Computed values

At the r²SCAN+rVV10 level, the Wulff shape of non-polar orthorhombic (Pbcn) ZrO2 (with water at a chemical potential of -1.5 eV from a free molecule's energy at 0 K, built from the faces (001), (010), (011), (100), (101), (110), (111)) (remark: not checked against measurements; the Pbcn crystal isn't quite a minimum) shows an area share of the (011) faces of 2 %.